Computed values

[ωB97M-V/SMD//B3LYP-D4] H3O⁺-mediated Si–Ge bond hydrolysis in SiH(OH)2–GeH3 (SiGe cluster model) in aqueous solution, extra explicit H2O: 3, etchant: 1 mol/L, pathway: direct, no adduct (remark: this method missed its lab check; probably too high, as the hydronium must stay beside the bond; ωB97M-V's barriers for Ge and SiGe are far above those from measured etch rates): gas-phase electronic component of the free-energy barrier at 25 °C = 230.2 kJ/mol, solvation part of ΔG_act (continuum model, T = 25 °C) = -172.2 kJ/mol, ZPE contribution to ΔG‡ at 25 °C = 8.2 kJ/mol, thermal enthalpy correction to ΔG‡ (excluding ZPE) at 25 °C = -5.5 kJ/mol, −TΔS contribution to ΔG‡ at 25 °C = 60.7 kJ/mol
[PBEsol] antipolar Pbca-Hf0.75Zr0.25O2 with 3.12% of the host cations replaced by calcium and 1.56% of the oxygen sites left vacant to compensate, relaxed lattice parameters and positions (zero stress), one Hf23Zr8CaO63 SQS, no configurational averaging (remark: not checked against measurements): minimum pseudocubic lattice parameter = 5.003 Å, middle pseudocubic lattice parameter = 5.074 Å, longest pseudocubic lattice parameter = 5.232 Å
[LC-ωPBE-D3(BJ)/SMD//B3LYP-D4] the aqueous oxidation of the Zn-S bond of Zn(OH)(H2O)2-SH (a cluster model of ZnS) by Br2, 3 further explicit waters, etchant at 1 mol/L, multistep oxidation (remark: this method missed its lab check; the vibrations don't confirm a saddle; includes the metal's uptake of water; the metal may hold too few waters): TS3 free energy referenced to the free reactants (Zn-Br bond making, 25 °C) = -130.1 kJ/mol
[HSE06] near-interface Sn_Ga in an a-HfO2/a-InGa3Zn2O8 stack, d = 6.3 Å from interface 1 into a-InGa3Zn2O8, local coordination 5 × O (remark: one site in one model): net magnetic moment (spin only) in charge state +1 = 0.00 μ_B, nearest-neighbor distance of the Sn atom, to O, charge state +1 = 1.971 Å, Q(Sn) from IAO analysis, charge state +1 = 1.77 e
[harmonic transition-state theory on RPBE//rev-vdW-DF2] reaction RhCp(CO)2* + O* → Rh(cyclo[CCHCHCHCH])(CO)2* + OH* on Rh(211) precovered with 7.9 O per nm², supercell area of 1.78 nm² (remark: the layer rearranges into a higher form than its reference, and a lower one may exist; an adsorbate's ring lies on the surface, and has nearly left its metal; the barrier may be too high, as the path starts above the reactants' lowest state; may be too fast, as any rise to the separated fragments isn't counted): log10 of the forward rate constant in s⁻¹ at 200 °C, per site at unit coverages = -5.5, log10 of the forward rate constant in s⁻¹ at 300 °C, per site at unit coverages = -2.2, log10 of the forward rate constant in s⁻¹ at 400 °C, per site at unit coverages = 0.1
[LAK on r2SCAN geometries] amorphous oxide of Ga and Zn in the atomic ratio 1:2, Ga atom (bonded to 5 O; 3.39 Å from the defect) at an O vacancy holding two H (charge 0; as two H on metals; the missing O was bonded to 2 Ga and 1 Zn; nearest metals Zn at 1.7 Å, Ga at 2.3 Å, Ga at 2.3 Å, Zn at 3.4 Å and Ga at 3.4 Å) (remark: such values missed their lab check; a learned potential made the glass): ⁷¹Ga C_Q = -17.0 MHz
[BEEF-vdW on rescaled rev-vdW-DF2 geometries] δ-Ni2Si(100) slab in which one Si atom 0.6 Å below the Ni-terminated surface is replaced by Ir, indexed with b < a < c (remark: the same calculation in rev-vdW-DF2 missed its lab check on pure metals; the clean slab may be magnetic): substitutional energy of Ir at the Si site (μ_Ir and μ_Si from the pure solids) = 2.27 eV
[HSE06 on r2SCAN geometries] In-Ga-Zn oxide (amorphous, 2:3:1 metal atomic ratio), O atom (bonded to 1 In, 1 Ga and 2 Zn; 2.67 Å from the defect) at interstitial H (charge -1; as H on metal; nearest metals In at 1.7 Å, Zn at 2.7 Å, Zn at 2.9 Å, Ga at 3.3 Å and Ga at 3.8 Å) (remark: such values missed their lab check; a learned potential made the glass; usually not the lowest form at this charge; includes a lasting rearrangement of the glass): ¹⁷O C_Q = -1.67 MHz
[r2SCAN+rVV10] Zr2Al2O7 with an amorphous structure, reaction Al-O + HCl → Al-Cl + H-O of one molecule with one Al-O bond, local geometry of one site picked for a low-energy final state: 1.83 Å bond from the attacked Al (5 O ligands) to the leaving O (bound to 2 Al and 1 Zr, angles to the bond 111° and 127°) (remark: a learned potential made the glass; other bonds change too; the molecule splits at another bond first; the attacked bond doesn't fully break): change in zero-point energy on reaction (from the free molecule and the empty glass) = 0.16 eV
[r2SCAN+rVV10//rev-vdW-DF2] elementary step AlH2(N(CH3)3)* → AlH2* + N(CH3)3* over the Al/Ru-terminated RuAl(110) slab (remark: the same calculation in rev-vdW-DF2 missed its lab check; the slab's lower magnetic state isn't used): intrinsic activation energy of the surface step, from the adsorbed reactant = 1.84 eV
[r²SCAN] HfO2 + 3.12 at.% Al + 3.12 at.% P (cation basis), orthorhombic Pbca, antipolar, relaxed lattice parameters and positions (zero stress), one Hf30AlPO64 SQS, no configurational averaging (remark: not checked against measurements): minimum pseudocubic lattice parameter = 5.002 Å, middle pseudocubic lattice parameter = 5.066 Å, longest pseudocubic lattice parameter = 5.224 Å
[r2SCAN on HSE06 geometries] corundum (Al2O3), defect pair of nitrogen substituting for oxygen and a copper interstitial, charge +1, spin 1/2, about C1 symmetry, nucleus: O with 4 Al at 1.89 to 2.06 Å and 1 Cu at 2.03 Å, 2.03 Å from the atom with the most spin: eQV_zz/h at the ¹⁷O nucleus = 1.79 MHz, Voronoi spin population of the atom = 0.041 electrons
[r2SCAN+rVV10] antipolar orthorhombic Pbca Hf0.5Zr0.5O2 with 1.56% uncompensated O vacancies on the O sites, in-plane lattice fixed to the polar phase's (001) plane at +2% biaxial strain, most stable orientation of this phase, one Hf16Zr16O63 special quasirandom structure (remark: not checked against measurements): minimum pseudocubic lattice parameter = 4.930 Å, middle pseudocubic lattice parameter = 5.140 Å, longest pseudocubic lattice parameter = 5.354 Å
[r2SCAN+rVV10] bare molybdenum (110) substrate, band of the C-C stretch of C bonded to three C and Mo (mixed with the bend of CH bonded to two C and three Mo; one mode per cell) at the reacting site after the step Pt(MeCp)Me3 → Pt(MeCp)Me2* + Me*, 1.1 nm² surface cell (remark: other bonds also changed, which the equation doesn't show; the product may have lower forms): average bond length for the stretching mode = 1.497 Å, Cartesian force constant of the bonded pair projected onto the bond axis = 15.0 eV/Å², relative weight of the specified vibration in the band = 29 %
[HSE06] diamond cubic Si (space group Fd-3m), Te on Si's site next to Te on Si's site, charge +1, spin 1/2, about C3v symmetry, nucleus: Te with 3 Si at 2.56 to 2.57 Å, part of the defect, 2.56 Å from the atom with the most spin (remark: probably depends on the cell's size; the isotropic part lacks core polarization; in a test radical the isotropic part was over 25% off the all-electron value): tellurium-125 principal hyperfine constant smallest in magnitude = -1886 MHz, intermediate-magnitude principal value of the ¹²⁵Te hyperfine tensor = -1886 MHz, principal hyperfine constant A of ¹²⁵Te with the greatest absolute value = -2028 MHz
[r2SCAN-D4//ωB97X-D3(BJ)] the gas-phase protolysis ZrHF3 + H2 → ZrH2F2 + HF (remark: the same calculation in ωB97M-V missed its lab check on transition metals' reaction enthalpies): enthalpy change from reactants to products at 298 K = 233.6 kJ/mol
[HSE06] wurtzite GaN, defect pair of silicon substituting for gallium and a native nitrogen interstitial, lowest formation energy configuration for each q (remark: not checked against measurements): variation in defect formation energy with Fermi level at the top of the valence band, charge state +1, isotropic volume change of -1.5% = 135 meV, variation in defect formation energy with Fermi level at the top of the valence band, charge state +1, isotropic volume change of +1.5% = -130 meV, change in defect formation energy at -2% biaxial strain in the (001) plane for charge state +1, with the Fermi level at the VBM = 218 meV, change in defect formation energy at +2% biaxial strain in the (001) plane for charge state +1, with the Fermi level at the VBM = -102 meV, formation energy at -1% strain under [100] uniaxial stress relative to the unstrained crystal, charge state +1, energetically most favourable orientation, Fermi level at the valence band maximum = 26 meV, formation energy at +1% strain under [100] uniaxial stress relative to the unstrained crystal, charge state +1, energetically most favourable orientation, Fermi level at the valence band maximum = -42 meV
[rev-vdW-DF2 + harmonic transition-state theory] H out-diffusion at the Pd(111) surface, at 10.1 H nm⁻² (6 in the cell), for the most weakly bound atom with the others left on the surface: lowest-energy site down to 2.15 Å → lowest-energy surface site, tunneling ignored (remark: not checked against measurements): log10 of the rate coefficient in 1/s at 200 °C = 11.4, log10 of the rate coefficient in 1/s at 300 °C = 11.6, log10 of the rate coefficient in 1/s at 400 °C = 11.8
[RPBE] a regular Si-Si bond near the interface of SiO2 on Si(001) (model 2), 1.9 Å into the Si from interface 1, total charge 0, reaction: Si-Si + HCl → Si-Cl + H-Si (remark: one path at one site in one model; not checked against measurements): energy of the initial state with respect to the neutral site plus free HCl = 1.49 eV, transition-state energy relative to the isolated neutral site and gas-phase HCl = 2.24 eV, final-state energy, EFS, with the bare neutral site and HCl in the gas phase as the energy zero = 0.98 eV
[rev-vdW-DF2] ZrO2(001) (monoclinic, clean surface), ordered monolayer of the phosphonic acid C12H27O3P (R-PO(OH)2 → RPO3H* + H*, R = dodecyl, H* on a surface anion), coverage 3.73 molecules nm⁻², 1 per surface cell (remark: this kind of calculation missed its lab check; such changes were mostly too negative; the surface may rebuild to a lower form; includes a rearrangement of the surface): change in work function after coating, taken as the vacuum-level step with band bending neglected = -1.28 eV
[r²SCAN] tetragonal TiAl intermetallic (space group P4/mmm, no. 123), self-supporting film (orientation (110), thickness 1.83 nm), 13 atomic layers thick, Al-terminated on both sides, indices refer to the four-atom unit cell (remark: magnetic here, unlike the bulk, perhaps spuriously; functionals differ widely on its moments): density of states at the Fermi level = 0.580 states/(eV atom)
[r²SCAN] amorphous In-Ga-Zn oxide (In:Ga:Zn = 3:2:1), O atom (neighbours Ga at 1.85 Å (which has 5 O), In at 2.09 Å (5 O), In at 2.12 Å (4 O); 2.53 Å from the defect) at an O vacancy holding one H (charge +1; as H on metal; the missing O was bonded to 2 In, 1 Ga and 1 Zn; nearest metals In at 2.0 Å, In at 2.1 Å, Ga at 2.7 Å, Zn at 2.9 Å and Zn at 3.0 Å) (remark: such values missed their lab check; a learned potential made the glass): ¹⁷O C_Q = 5.07 MHz, quadrupolar asymmetry parameter ηQ = 0.04
[r²SCAN] V_O filled by one H in amorphous In-La-O, In:La = 5:1, In–H–La bridge in charge state -1, In–H 1.75 Å, H–La 2.46 Å, min. H···O separation 2.67 Å (remark: a learned potential made the glass; this method's wavenumbers just missed their lab check): harmonic ν_max of H = 1714 cm⁻¹, q_Bader(H) = -0.45 e
[HSE06 on r2SCAN geometries] amorphous oxide of In and Ga in the atomic ratio 2:1, In atom (bonded to 6 O; to 7 O without the defect; 2.36 Å from the defect) at an O vacancy (charge 0; the missing O was bonded to 1 In and 2 Ga; nearest metals Ga at 1.7 Å, Ga at 2.0 Å, In at 2.4 Å, In at 2.9 Å and Ga at 3.7 Å) (remark: such values missed their lab check, which had only other elements; a learned potential made the glass; it may ionize in a larger cell): C_Q(¹¹⁵In) = -185 MHz
[rev-vdW-DF2] Ir(111), with a quarter layer of O in fcc hollows (2×2), band of the Ru-O stretch of O bonded to two Ir and Ru (one mode per cell) at the reacting site after the step RuCp2 → Ru(C5H5)* + C5H5*, 1.0 nm² cell (remark: such values missed their lab check in r2SCAN+rVV10; the product may have lower forms): harmonic wavenumber = 493 cm⁻¹
[r²SCAN] In-Ga-Zn oxide (amorphous, 1:1:4 metal atomic ratio), O atom (bonded to 1 In and 3 Zn; 2.96 Å from the defect) at interstitial H (charge -1; as H on metal; nearest metals Zn at 1.7 Å, In at 2.0 Å, Zn at 2.8 Å, In at 3.3 Å and Zn at 3.4 Å) (remark: not checked against measurements; a learned potential made the glass; usually not the lowest form at this charge; without the cell's charged background, about 0.2 eV higher per unit of positive charge; with the core hole its sign may differ): initial-state ΔBE(O 1s) vs. the O mean in the defect-free film = -0.02 eV, ΔEB(O 1s, initial state) with respect to the same site in the defect-free cell = -0.22 eV
[PBE0-D3(BJ)/SMD//B3LYP-D4] H3PO4-mediated Ge–Si bond hydrolysis in Ge(SiH3)2(OH)–SiH3 (SiGe cluster model) in water, extra explicit H2O: 3, etchant: 1 mol/L, pathway: direct, no adduct (remark: this method missed its lab check; ωB97M-V's barriers for Ge and SiGe are far above those from measured etch rates): ΔG‡ at 25 °C (maximum rise in G from the reactants or any prior minimum) = 162.8 kJ/mol, log10 of the per-bond transition state theory rate in s⁻¹ at 25 °C in 1 M etchant = -15.7
[r2SCAN ΔSCF] MIM structure with a monoclinic ZrO2(010) dielectric, TiN(001) electrodes and 5.5 × 10¹⁴ cm⁻² of excess O, N atom (bonded to 1 N at 1.34 Å and 3 Ti at 2.03 to 2.08 Å; 2.5 Å from the defect's centre; 0.4 Å into the electrode from the electrode's outer plane) at interstitial F (2.4 Å into the electrode from the electrode's outer plane) in a stack (remark: atoms' shifts narrowly missed their lab check; one small model of the interface; includes a wider rearrangement of the stack; atoms move off their sites): N 1s core-electron binding energy (CEBE) from the Fermi level, with one-line calibration to experiment = 397.68 eV, N 1s binding energy shift with respect to the average peak position within the electrode without the defect = 0.51 eV
[r2SCAN+rVV10] alpha-cristobalite SiO2 (101) surface bearing 4.9 F per square nanometre, ligand transfer F* + B(CH3)3 → CH3* + BF(CH3)2, which hands CH3 to a top Si atom (originally bonded to 3 O and 1 F), 1.63 nm² supercell (remark: this method missed its lab check on barriers): activation barrier relative to the adsorbed state = 1.82 eV, ΔETS (relative to the separated reactants) = 1.50 eV, backward barrier from the adsorbed product state = 2.08 eV, overall activation energy with desorption included, taken as the largest climb from any state to a later one = 1.82 eV
[rev-vdW-DF2 on r2SCAN+rVV10 geometries] hydrogenated amorphous silicon carbide (SiC:H) with 42% H (modelled as Si40C44H60), reaction Si-C + H2S → Si-SH + H-C of one molecule with one Si-C bond, at one 1.9 Å bond picked for a low transition state, with the attacked Si bonded to 4 C, and the leaving C to 4 Si at angles of 84°, 104° and 136° to the bond (remark: barely checked against measurements; the glass is a bond-switching model; probably about 0.2 eV too low, to judge by coupled cluster on molecules): TS energy (relative to the isolated molecule and bare glass) = 1.32 eV, ETS − E(lowest state of the molecule beside the bond) = 1.27 eV
[r2SCAN+rVV10] otherwise H-covered Ge(110), band of the symmetric C-H stretch of CH3 bonded to Si (one mode per cell) at the reacting site after the step SiH3CH3(g) → SiH2CH3* + H* (at two bonded surface atoms (bare Ge and bare Ge)), 1.4 nm² cell (remark: not checked against measurements; the product may have lower forms): IIR per cell (E ⊥ surface) = 1.9 km/mol
[ωB97X-D3(BJ)] transition state for the gas-phase ligand-exchange reaction WH(O)2Cl + AlH3 → WH2(O)2 + AlH2Cl, step 2 of the 2-step singlet mechanism: absolute frequency of the imaginary mode = 31 cm⁻¹, length of the additional O-Al bond between the two reactants = 1.72 Å, O-Al Mayer bond order (extra bond between the reactants) = 0.97, Hirshfeld group charge Q of the atoms originating from the first reactant = -0.28 e